disordered RuO₂ adlayer on Ru(0001) with surface OH coverage of 3.8 per nm² (model of native RuOx on Ru), reaction pyridine → C5H5N* (in which its C bonds to the surface's O), A = 1.57 nm² per cell by RPBE//r2SCAN+rVV10 (remark: not checked against measurements; its electronic state is in doubt; one patch of a glass that a learned potential made) -> E(adsorbed products) − E(separated reactants) 0.86 eV
the reaction SiF3I* → SiF3* + I* on Ni/Si-terminated NiSi(010) (axes b < a < c) by RPBE//rev-vdW-DF2 (remark: the reactant is unbound in this method, so this means little) -> transition-state energy relative to the adsorbed reactant 0.42 eV